Q: What does r2SCAN give for N₄OSiThY₂ (100) in I4/mcm?
A: The E_surf is 1.89 J/m2.

Q: What does r2SCAN give for a (205)-oriented surface of scandium hafnium titanium nitride ScHf₈TiN₁₂ in Cm?
A: The E_surf is 1.98 J/m2.